Computed values

We ran GGA-PBEsol on Cd substituting for Zn in a sheet of SnZnSSe (1 in 9) (remark: doubtful) and found that its ionization energy is 5.6 eV.
When the (010) facet of hafnium zirconate [Pc] (d_slab = 10.1 Å) is calculated with GGA-PBEsol, the ionization energy is 7.1 eV.
When the (10-10) facet of KRhTe2 [P-3m1] (d_slab = 17.7 Å) is calculated with HSE, the ionization energy is 4.2 eV.
We ran HSE on the (001) facet of trirutile nickel tantalate (d_slab = 9.0 Å) and found that its ionization energy is 8.3 eV.
We ran r2SCAN+rVV10 on the (010) facet of GaAlBAs3 [Cm] (d_slab = 9.4 Å) and found that its ionization energy is 5.3 eV.
We ran HSE on the (11-20) facet of MgLa2HfO6 [R-3] (d_slab = 5.7 Å) and found that its ionization energy is 6.4 eV.
We ran r2SCAN+rVV10 on a neutral Se vacancy (VSe) in a sheet of mercury(II) selenide (32-atom simulation cell) (remark: doubtful) and found that its ionization energy is 5.5 eV.
When the (11-20) facet of AlBN2 [R3m] (d_slab = 5.7 Å) is calculated with r²SCAN, the ionization energy is 5.5 eV.